Simulation summary

[rVV10] monoclinic Hf3 Pt1 Se6 Te2 in P2/m: mean atomic volume = 26.6 Å³/atom
[DFT (LDA)] tetragonal ordered Ba0.25Ca0.75O in P4/mmm: mean atomic volume = 15.2 Å³/atom
[DFT (PBEsol)] BeCdGeS3O in P1, -2% biaxial strain in the (010) plane: mean atomic volume = 17.9 Å³/atom
[DFT (r2SCAN)] Mg5SSeTe3 in R3m, -1.6% uniaxial strain along [0001]: mean atomic volume = 29.6 Å³/atom
[DFT (PBEsol)] tetragonal ordered In0.25Ga0.5Al0.25P in P-4m2: mean atomic volume = 21.4 Å³/atom
[Hartree-Fock] monoclinic Ca1 K2 S4 Zr1 in P2/m: mean atomic volume = 27.1 Å³/atom
[DFT (LDA)] rhombohedral ordered BaS0.5Se0.5 in R-3m: mean atomic volume = 32.7 Å³/atom
[BEEF-vdW] hexagonal As1 C1 Sc2 in P63/mmc: mean atomic volume = 16.4 Å³/atom
[DFT (PBEsol)] monoclinic ordered In0.25Ga0.75N in Cm: mean atomic volume = 12.3 Å³/atom
[DFT (r2SCAN)] tetragonal Ga1 Nb1 Zn2 in P4/mmm, ε_[100] = -0.75%, uniaxial: mean atomic volume = 14.9 Å³/atom
[HSE12s] hexagonal Pd1 Sr1 Zn4 in P-6m2: mean atomic volume = 19.2 Å³/atom
[WC] cubic Cu1 Ni1 P1 in F-43m: mean atomic volume = 12.4 Å³/atom
[DFT (PBEsol)] monoclinic ordered Mg0.5Zn0.5Se0.75S0.25 in Pc: mean atomic volume = 23.4 Å³/atom
[DFT (PBEsol)] hexagonal Co2 In3 Ta3 in P-62m: mean atomic volume = 16.7 Å³/atom
[HISS] LaRu2SiAs in I4mm, +0.5% biaxial strain in the (001) plane: mean atomic volume = 17.9 Å³/atom
[HSE03+SOC] orthorhombic Ag1 Au6 Li1 in Cmmm, ε_[010] = +1.5%, uniaxial: mean atomic volume = 17.0 Å³/atom